PBE0-D3(BJ)/SMD//B3LYP-D4 predicts that aqueous-phase OH⁻ attack cleaving the Zr–N linkage of the Zr(OH)$_{3}$-NHZr(OH)$_{3}$ cluster representing an oxidized zirconium nitride surface (hydrolysis in 1 M etchant with 3 extra explicit solvent waters) (remark: this method missed its lab check; the change with temperature is unreliable; rough, as its top isn't a saddle; the metal has fewer neighbors than in many solids, so may react far more easily than its film; the metal may hold too few waters; ωB97M-V's barriers on metals are below measured ones; forms with a further bridge, which can be much lower, were left out) has a log₁₀(k$_{TST}$/s⁻¹) per bond (80 °C, [etchant] = 1 M) of 7.0.